r2SCAN-D4//ωB97X-D3(BJ) run on gas-phase dissociative ionization e⁻ + S(NMe2)2 → S(NMe2) + NMe2⁺ (rearranged) + 2 e⁻ (remark: not checked against measurements) finished: thermochemical threshold energy at 0 K = 7.77 eV
hybrid DFT (HSE06) run on BN in F-43m, Cr_B defect, spin magnetic moments of 3 and 4 μB in charge states 0 and -1, respectively finished: transition level above valence band (0/-1) = 4.29 eV, transition level below conduction band (0/-1) = 1.50 eV
DFT (r2SCAN) run on amorphous indium zinc oxide with an atomic In:Zn ratio of 1:3, O atom (bonded to 4 Zn; 3.92 Å from the defect) at interstitial H (charge -1; as a hydroxyl; nearest metals Zn at 2.4 Å, Zn at 2.7 Å, Zn at 2.7 Å, In at 2.8 Å and In at 2.9 Å) (remark: not checked against measurements; a learned potential made the glass; it may ionize in a larger cell; metals trap two of the electrons, and in HSE06 such forms are almost never as stable as charge +1; includes a lasting rearrangement of the glass; without the cell's charged background, about 0.2 eV higher per unit of positive charge; with the core hole its sign may differ) finished: initial-state O 1s binding-energy shift (relative to its element's mean in the defect-free film) = -0.25 eV, initial-state O 1s binding-energy shift (relative to the same atom without the defect) = -0.10 eV
DFT (r2SCAN) run on GaN, S_N-B_Ga pair, charge +1, Cs symmetry, local vibrational mode: the 6th highest of 8, in a phonon gap (remark: its lab check passed, but had no case like this) finished: harmonic wavenumber = 435 cm-1, harmonic wavenumber (¹⁰B in place of ¹¹B at the defect's B) = 439 cm-1, harmonic wavenumber (¹⁵N in place of ¹⁴N at an N 1.60 Å from the defect's B) = 430 cm-1
r2SCAN ΔSCF run on glassy Ga2O3, Ga atom (neighbours O at 1.81, 1.84 and 1.87 Å; H at 1.60 Å; nearest metal Ga at 3.04 Å; 1.6 Å from the defect) at an O vacancy holding two H (charge +2; as one H on metal and a hydroxyl; the missing O was bonded to 3 Ga; nearest metals Ga at 1.8 Å, Ga at 1.9 Å, Ga at 2.3 Å, Ga at 3.0 Å and Ga at 3.7 Å) (remark: not checked against measurements; a learned potential made the glass; without the cell's charged background, about 0.2 eV higher per unit of positive charge) finished: core-level Ga 2p binding-energy shift (relative to its element's mean in the defect-free film) = 0.46 eV
DFT (r2SCAN) run on amorphous Ga-Zn oxide (Ga:Zn = 1:2), O atom (bonded to 2 Ga and 1 Zn at 1.84 to 2.02 Å), defect-free, quenched sample 6 (remark: such values missed their lab check; a learned potential made the glass) finished: quadrupole coupling C_Q of ¹⁷O = 4.33 MHz, field-gradient asymmetry η = 0.51
hybrid DFT (HSE06) run on interstitial O near the interface of amorphous Al2O3 on amorphous In3GaZn2O8, 7.3 Å into the amorphous In3GaZn2O8 from interface 2, bonded to 1 In + 1 O + 1 Zn at charge +2, bonded to 2 In + 2 Zn at charge -2 (remark: one site in one model; this method missed its lab check) finished: effective correlation energy U (charge 0) = 1.00 eV, effective correlation energy U (charge -1) = -0.62 eV
r2SCAN+rVV10 run on CuCl (110) surface, ligand transfer Cl* + HBr → Br* + HCl, which hands Br to a top Cu atom (originally bonded to 3 Cl), simulation cell with a 1.60 nm² cross-section parallel to the surface (remark: this method missed its lab check on barriers; a lower path may exist; the whole slab distorted, so it may not be the real surface) finished: activation barrier (from the adsorbed state) = 0.39 eV, transition-state energy (relative to the separated reactants) = 0.00 eV, reverse barrier (from the adsorbed products) = 0.62 eV, overall barrier (largest rise from any state to a later one, desorption included) = 0.39 eV
harmonic transition-state theory on r2SCAN+rVV10//rev-vdW-DF2 run on the reaction H2O2* → OOH* + H* on Rh(111) precovered with 1.9 (MeCp) per nm², 1.57 nm² cell (remark: the same calculation in rev-vdW-DF2 missed its lab check on clean surfaces' barriers; the slab's lower magnetic state isn't used) finished: log10 of the forward rate constant in s⁻¹ (200 °C) = 9.0, log10 of the forward rate constant in s⁻¹ (300 °C) = 9.6, log10 of the forward rate constant in s⁻¹ (400 °C) = 10.1
hybrid DFT (HSE06) run on AlN, V_N-Li_Al pair, charge +2, spin 1/2, about Cs symmetry, nucleus: Al with 4 N at 1.89 to 1.90 Å, 2.87 Å from the atom with the most spin (remark: the isotropic part lacks core polarization) finished: isotropic ²⁷Al hyperfine coupling a = 8.11 MHz, axial ²⁷Al hyperfine coupling b (A∥ = a + 2b) = 0.43 MHz
PBEsol ΔSCF on r2SCAN+rVV10 geometries run on adsorbate-free W (110) facet, C atom (bonded to H, 2 C and Mo, and to W of the surface; C-C 1.45 to 1.53 Å, C-Mo 2.32 Å, C-surface W 2.33 Å) of intact adsorbed Mo(C6H6)2, 0.88 nm⁻² coverage (remark: its lab check passed, but had no case like this; partly dissociated, with a bond stretched by over 18%) finished: core-level C 1s binding energy (from the Fermi level, calibrated to one measured line) = 284.44 eV
rev-vdW-DF2 run on α-cristobalite SiO2(101) surface with 4.9 single silanol groups per nm², band of the O-H stretch of OH bonded to Si (one mode per cell) at the reacting site before the step Y-O-H* + HfCl4 → Y-O-HfCl3* + HCl (earlier: YCp3 binds at O-H and loses Cp as CpH, then H2O replaces the grafted group's Cp with OH, releasing CpH (twice)), cell covering 1.6 square nanometres (remark: one OH had gained or lost an atom beforehand, which the equation doesn't show) finished: mean length of the stretching bonds = 0.975 Å
DFT (r2SCAN) run on CoSi in P2_13, freestanding 0.76 nm (111) film, 12-layer film with dissimilar terminations: Co on top, cut 0.71 Å above the Si layer below it, 3 Cl/nm² ordered on the top surface, at 300 K with current in the [10-1] direction (remark: not checked against measurements; magnetic here, unlike the bulk, perhaps spuriously; functionals differ widely on its moments) finished: ballistic conductance per width (Fermi level shifted by -0.2 eV) = 1.54 G₀/nm, ballistic conductance per width (Fermi level shifted by -0.1 eV) = 1.41 G₀/nm, ballistic conductance per width (Fermi level shifted by +0.1 eV) = 1.71 G₀/nm, ballistic conductance per width (Fermi level shifted by +0.2 eV) = 2.49 G₀/nm
PBEsol at r2SCAN's lattice run on CuAu-I ordered InGaAs2 in P-4m2, Si on In's site next to a vacancy of In, In and Ga in alternate (001) planes (the real alloy is mostly random), charge -2, Cs symmetry, local vibrational mode: the 2nd highest of 3 finished: harmonic wavenumber (64-site cell, one k-point) = 336 cm-1
DFT (r2SCAN) run on amorphous In-Ga-Zn-O (In:Ga:Zn = 1:3:6), Ga atom (bonded to 5 O; to 4 O without the defect; 3.46 Å from the defect) at interstitial H (charge -1; as H on metal; nearest metals Zn at 1.7 Å, Zn at 1.9 Å, Zn at 2.0 Å, Zn at 3.1 Å and Zn at 3.4 Å) (remark: not checked against measurements; a learned potential made the glass; usually not the lowest form at this charge; includes a lasting rearrangement of the glass; without the cell's charged background, about 0.2 eV higher per unit of positive charge; with the core hole its sign may differ) finished: initial-state Ga 1s binding-energy shift (relative to its element's mean in the defect-free film) = -0.14 eV, initial-state Ga 1s binding-energy shift (relative to the same atom without the defect) = -0.23 eV
rev-vdW-DF2 run on amorphous InGaZnO4 with 6.9 OH per nm², band of the Ga-O stretch of O bonded to Ga and Mo (mixed with the Mo-O stretch of O bonded to Ga and Mo; one mode per cell) at the reacting site after the step O-MoO2Cl* + H2O → O-MoO2(OH)* + HCl (earlier: MoO2Cl2 binds at O-H and loses Cl as HCl), 1.2 nm² cell (remark: one small patch, and a learned potential made the glass; the product may have lower forms) finished: mean length of the stretching bonds = 1.856 Å